First-principles data

According to ωB97M-V/SMD//B3LYP-D4, the first transition state in the aqueous cleavage of the Si-N bond of Si(NHSiH3)(NH2)2-NH2 (a cluster model of silicon nitride) by water (3 further explicit waters, in pure water, associative path; at this point: Si-O forms) has a WBI(Si–N_leaving) of 0.86, an IAO charge on the central Si atom of 1.74 e, an intrinsic atomic orbital (IAO) charge of the departing nitrogen of -1.03 e and a Wiberg bond index of the forming Si–O bond of 0.15.
According to ωB97M-V/SMD//B3LYP-D4, Si(NH2)2(OH)-NH2 dissolved in water (initial state, bond at the dash not yet attacked) has a WBI(Si–N_leaving) of 0.83, an IAO charge on the central Si atom of 1.79 e, an intrinsic atomic orbital (IAO) charge of the departing nitrogen of -1.06 e, an energy of the highest occupied molecular orbital of -9.306 eV and an E_LUMO (possibly a diffuse state) of 0.772 eV.
At the ωB97M-V/SMD//B3LYP-D4 level, the first transition state in the aqueous cleavage of the Si-N bond of Si(NH2)2(OH)-NHSiH3 (a cluster model of silicon nitride) by OH⁻ with N(CH3)4⁺ (3 further explicit waters, etchant at 1 mol/L, its parts already together, associative path; at this point: Si-O forms) shows a WBI(Si–N_leaving) of 0.71, an IAO charge on the central Si atom of 1.75 e, an intrinsic atomic orbital (IAO) charge of the departing nitrogen of -1.19 e and a Wiberg bond index of the forming Si–O bond of 0.16.
At the ωB97M-V/SMD//B3LYP-D4 level, the fourth transition state in the aqueous cleavage of the Si-N bond of Si(NH2)2(OH)-NHSiH3 (a cluster model of silicon nitride) by water (helped by HF) (3 further explicit waters, etchant at 1 mol/L, associative path; at this point: Si-N breaks) shows a WBI(Si–N_leaving) of 0.12, an IAO charge on the central Si atom of 1.85 e and an intrinsic atomic orbital (IAO) charge of the departing nitrogen of -1.01 e.
According to ωB97M-V/SMD//B3LYP-D4, the fourth intermediate in the aqueous cleavage of the Si-N bond of Si(NH2)2F-NHSiH3 (a cluster model of silicon nitride) by HF2⁻ with NH4⁺ (3 further explicit waters, etchant at 1 mol/L, its parts already together, associative path; at this point: adduct) has a WBI(Si–N_leaving) of 0.49, an IAO charge on the central Si atom of 1.89 e and an intrinsic atomic orbital (IAO) charge of the departing nitrogen of -0.99 e.
At the ωB97M-V/SMD//B3LYP-D4 level, the second transition state in the aqueous cleavage of the Si-N bond of Si(NH2)2F-NHSiH3 (a cluster model of silicon nitride) by acid hydrolysis with H3O⁺ (4 further explicit waters, etchant at 1 mol/L, associative path; at this point: H transfer) shows a WBI(Si–N_leaving) of 0.79, an IAO charge on the central Si atom of 1.81 e and an intrinsic atomic orbital (IAO) charge of the departing nitrogen of -1.18 e.
At the ωB97M-V/SMD//B3LYP-D4 level, the second intermediate in the aqueous cleavage of the Si-N bond of Si(NH2)3-N(SiH3)2 (a cluster model of silicon nitride) by HF with HCl (3 further explicit waters, etchant at 1 mol/L, its parts already together, associative path; at this point: adduct) shows a WBI(Si–N_leaving) of 0.68, an IAO charge on the central Si atom of 1.74 e, an intrinsic atomic orbital (IAO) charge of the departing nitrogen of -1.34 e and a bond order (Wiberg) of the new Si–O linkage of 0.77.
At the ωB97M-V/SMD//B3LYP-D4 level, the first transition state for HF-assisted hydrolysis of the Si–N bond in the silicon nitride cluster model Si(NH2)2(OH)-NHSiH3 in aqueous solution (3 further explicit waters, etchant at 1 mol/L, associative path; at this point: Si-O forms) shows a WBI(Si–N_leaving) of 0.77, an IAO charge on the central Si atom of 1.80 e, an intrinsic atomic orbital (IAO) charge of the departing nitrogen of -1.21 e and a Wiberg bond index of the forming Si–O bond of 0.16.
According to ωB97M-V/SMD//B3LYP-D4, the second intermediate in the aqueous cleavage of the Si-N bond of Si(NH2)3-NHSi(NH2)3 (a cluster model of silicon nitride) by HF (3 further explicit waters, etchant at 1 mol/L, associative path; at this point: adduct) has a WBI(Si–N_leaving) of 0.53, an IAO charge on the central Si atom of 1.77 e, an intrinsic atomic orbital (IAO) charge of the departing nitrogen of -0.99 e and a bond order (Wiberg) of the new Si–F linkage of 0.48.
At the ωB97M-V/SMD//B3LYP-D4 level, the first transition state in the aqueous cleavage of the Si-N bond of Si(NH2)2F-NH2 (a cluster model of silicon nitride) by HF with H3O⁺ (3 further explicit waters, etchant at 1 mol/L, its parts already together, associative path; at this point: Si-F forms and 3 H transfers) shows a WBI(Si–N_leaving) of 0.88, an IAO charge on the central Si atom of 1.88 e, an intrinsic atomic orbital (IAO) charge of the departing nitrogen of -1.05 e and a Wiberg bond index of the forming Si–F bond of 0.13.
According to ωB97M-V/SMD//B3LYP-D4, the third intermediate in the aqueous cleavage of the Si-N bond of SiF3-N(SiH3)2 (a cluster model of silicon nitride) by HF with HCl (3 further explicit waters, etchant at 1 mol/L, its parts already together, associative path; at this point: adduct) has a WBI(Si–N_leaving) of 0.42, an IAO charge on the central Si atom of 1.97 e, an intrinsic atomic orbital (IAO) charge of the departing nitrogen of -1.10 e and a bond order (Wiberg) of the new Si–O linkage of 0.41.
At the ωB97M-V/SMD//B3LYP-D4 level, the second intermediate in the aqueous cleavage of the Si-N bond of Si(NHSiH3)(NH2)2-NHSiH3 (a cluster model of silicon nitride) by acid hydrolysis with H3O⁺ (3 further explicit waters, etchant at 1 mol/L, associative path; at this point: adduct) shows a WBI(Si–N_leaving) of 0.70, an IAO charge on the central Si atom of 1.74 e, an intrinsic atomic orbital (IAO) charge of the departing nitrogen of -1.18 e and a bond order (Wiberg) of the new Si–O linkage of 0.77.
According to ωB97M-V/SMD//B3LYP-D4, the first intermediate in the aqueous cleavage of the Si-N bond of Si(NH2)2F-NHSiH3 (a cluster model of silicon nitride) by HF with acetic acid (3 further explicit waters, etchant at 1 mol/L, its parts already together, associative path; at this point: adduct) has a WBI(Si–N_leaving) of 0.77, an IAO charge on the central Si atom of 1.86 e and an intrinsic atomic orbital (IAO) charge of the departing nitrogen of -1.19 e.
According to ωB97M-V/SMD//B3LYP-D4, the fourth transition state in the aqueous cleavage of the Si-N bond of Si(OH)3-NH2 (a cluster model of silicon nitride) by OH⁻ (3 further explicit waters, etchant at 1 mol/L, associative path; at this point: Si-N breaks) has a WBI(Si–N_leaving) of 0.19, an IAO charge on the central Si atom of 1.85 e and an intrinsic atomic orbital (IAO) charge of the departing nitrogen of -0.80 e.
According to ωB97M-V/SMD//B3LYP-D4, the intermediate in the aqueous cleavage of the Si-N bond of Si(OH)3-NHSiH3 (a cluster model of silicon nitride) by H3PO4 with H3O⁺ (3 further explicit waters, etchant at 1 mol/L, its parts already together, associative path; at this point: adduct) has a WBI(Si–N_leaving) of 0.42, an IAO charge on the central Si atom of 1.86 e and an intrinsic atomic orbital (IAO) charge of the departing nitrogen of -0.94 e.
At the ωB97M-V/SMD//B3LYP-D4 level, the second transition state for Si–N bond cleavage by aqueous F⁻ in the SiCN cluster model Si(NH2)3-N(CH3)SiH3 (3 further explicit waters, etchant at 1 mol/L, associative path; at this point: H transfer) shows a WBI(Si–N_leaving) of 0.46, an IAO charge on the central Si atom of 1.73 e and an intrinsic atomic orbital (IAO) charge of the departing nitrogen of -0.88 e.
At the ωB97M-V/SMD//B3LYP-D4 level, the first activated complex in the rupture of the Si–N bond of Si(NHSiH3)(OH)2–NHSiH3 (a cluster mimicking silicon nitride) by HF2⁻ in aqueous medium (3 further explicit waters, etchant at 1 mol/L, associative path; at this point: Si-F forms) shows a WBI(Si–N_leaving) of 0.54, an IAO charge on the central Si atom of 1.85 e, an intrinsic atomic orbital (IAO) charge of the departing nitrogen of -0.98 e and a Wiberg bond index of the forming Si–F bond of 0.12.
According to ωB97M-V/SMD//B3LYP-D4, the first transition state in the aqueous cleavage of the Si-N bond of Si(NH2)2-NH in the ring Si(NH2)2NH(SiH2NH)2 (a cluster model of silicon nitride) by F⁻ (3 further explicit waters, etchant at 1 mol/L, associative path; at this point: Si-F forms) has a WBI(Si–N_leaving) of 0.67, an IAO charge on the central Si atom of 1.71 e, an intrinsic atomic orbital (IAO) charge of the departing nitrogen of -1.19 e and a Wiberg bond index of the forming Si–F bond of 0.21.
According to ωB97M-V/SMD//B3LYP-D4, the third transition state in the aqueous cleavage of the Si-N bond of SiF3-N(SiH3)2 (a cluster model of silicon nitride) by water (helped by ethylenediamine) (3 further explicit waters, etchant at 1 mol/L, associative path; at this point: Si-O forms and H transfer) has a WBI(Si–N_leaving) of 0.68, an IAO charge on the central Si atom of 1.93 e, an intrinsic atomic orbital (IAO) charge of the departing nitrogen of -1.32 e and a Wiberg bond index of the forming Si–O bond of 0.07.
At the ωB97M-V/SMD//B3LYP-D4 level, the third transition state in the aqueous cleavage of the Si-N bond of SiF3-NHSiH3 (a cluster model of silicon nitride) by water (helped by F⁻) (3 further explicit waters, etchant at 1 mol/L, associative path; at this point: 2 H transfers) shows a WBI(Si–N_leaving) of 0.52, an IAO charge on the central Si atom of 1.95 e and an intrinsic atomic orbital (IAO) charge of the departing nitrogen of -1.07 e.
According to ωB97M-V/SMD//B3LYP-D4, the fifth intermediate in the aqueous cleavage of the Si-N bond of SiF3-NHSiH3 (a cluster model of silicon nitride) by water (helped by H2PO4⁻) (3 further explicit waters, etchant at 1 mol/L, associative path; at this point: adduct) has a WBI(Si–N_leaving) of 0.45, an IAO charge on the central Si atom of 2.00 e, an intrinsic atomic orbital (IAO) charge of the departing nitrogen of -0.96 e and a bond order (Wiberg) of the new Si–O linkage of 0.73.
At the ωB97M-V/SMD//B3LYP-D4 level, the first activated complex in the rupture of the Si–N bond of Si(NHSiH3)2(NH2)–NH2 (a cluster mimicking silicon nitride) by OH⁻ in aqueous medium (3 further explicit waters, etchant at 1 mol/L, associative path; at this point: Si-O forms) shows a WBI(Si–N_leaving) of 0.73, an IAO charge on the central Si atom of 1.71 e, an intrinsic atomic orbital (IAO) charge of the departing nitrogen of -0.99 e and a Wiberg bond index of the forming Si–O bond of 0.16.
According to ωB97M-V/SMD//B3LYP-D4, the first intermediate in the aqueous cleavage of the Si-N bond of Si(NH2)3-N(SiH3)2 (a cluster model of silicon nitride) by acid hydrolysis with H3O⁺ (3 further explicit waters, etchant at 1 mol/L, associative path; at this point: adduct) has a WBI(Si–N_leaving) of 0.68, an IAO charge on the central Si atom of 1.71 e, an intrinsic atomic orbital (IAO) charge of the departing nitrogen of -1.34 e and a bond order (Wiberg) of the new Si–O linkage of 0.41.
At the ωB97M-V/SMD//B3LYP-D4 level, TS2 of the aqueous Si(NH2)3-NHCH3 + H2O reaction (Si–N cleavage, cluster model of SiCN) (3 further explicit waters, in pure water, associative path; at this point: Si-N breaks) shows a WBI(Si–N_leaving) of 0.07, an IAO charge on the central Si atom of 1.79 e and an intrinsic atomic orbital (IAO) charge of the departing nitrogen of -0.69 e.